First-principles data

With DFT-PBE, we obtain for CoAg (P-6m2) (uniaxially strained by -3% along [11-20]) a cell parameter a of 2.718 Å, a c-axis lattice parameter of 4.621 Å, a volumetric mass density of 9.587 g/cm3, an average nearest-neighbor distance of 2.628 Å, a minimum first-shell distance around Co of 2.628 Å and a maximum distance from Co to its first-shell neighbors of 2.790 Å.